Calculated properties

With DFT-r2SCAN, we obtain for Ca4AuZn3 (Pmm2) an interband ε2 (0.5 eV) of 67, an interband ε2 (0.75 eV) of 40, an interband ε2 (1 eV) of 22, an interband ε2 (1.25 eV) of 18, an interband ε2 (1.5 eV) of 14 and an interband ε2 (2 eV) of 6.5.

Calculations on Sc2NiZnC (P4/mmm) with DFT-r2SCAN yield an interband ε2 (3 eV) of 10 and an interband ε2 (5 eV) of 5.8.